Calculated properties

Compound, Space group, Method, Remark, Result
NaGeSb, P3m1, r²SCAN, doubtful: the gap is so narrow that the bands may be inverted, electron effective mass m* 0.21 mₑ
Ru6YP4, #187, GGA-PBEsol, -, average volume per atom 13.7 A^3/atom